First-principles data

Within r²SCAN+U, the (110) surface of SrFe3(PO4)3 (Imma) (ending in half a plane of Fe over O) is found to have an outward displacement of the outermost Fe atoms relative to the slab centre of -0.60 Å.